Computed values

[DFT-LDA] NbO4V [F222] (remark: doubtful: the cell and its end members may not have kept one structure): ΔH_mix relative to NbO2 (I41/amd) and VO2 (I41/amd) = -3.574 meV atom⁻¹